Simulation summary

Compound & Symmetry & Case & Functional & Result \\
\hline
TlRu$_2$Sc$_3$ & P4/mmm & - & HSE06 hybrid DFT & lowest optical phonon frequency at Γ (imaginary shown as negative) 68.98 cm-1 \\
Rh$_2$FeTi$_3$ & P4/mmm & keeping the Zr$_3$FeRh$_2$ lattice & optB88-vdW & magnetic moment per atom 0.1 μB per atom \\